| formula | case | theory | remark | result |
|---|---|---|---|---|
| Si(100)-(2×1), with one H on each dimer atom | etch step (*O)(*Si)(*SiH)SiH + H(g) → (*O)(*Si)SiH2 + *SiH• (H• breaking the Si-Si dimer bond; O inserted in one of its back bonds), 1.18 nm² cell | r2SCAN+rVV10 | this method missed its lab check on barriers; no saddle was found; semilocal DFT tends to lower or remove radicals' barriers | energy barrier from the start of the reaction path 0.00 eV |
| α-cristobalite SiO2(101) with 4.9 single silanols per nm² | reaction O-BCl2* + NH3 → O-BCl(NH2)* + HCl (co-reactant's ligand exchange; following O-H* + BCl3 → O-BCl2* + HCl; the grafted B is bonded to one O of the surface), 1.63 nm² cell | HSE06-D3(BJ)//r2SCAN+rVV10 | r2SCAN+rVV10 missed its lab check on barriers | barrier height referenced to the adsorbed state 1.01 eV; saddle-point energy relative to the separated reactants -0.58 eV |